{"formula": "matlockite-type BrFSr", "sg": "P4/nmm, No. 129", "case": "shear strain of +1.8% between the [001] and [110] directions", "xc": "DFT (LDA)", "electron effective mass [m_e]": 0.50}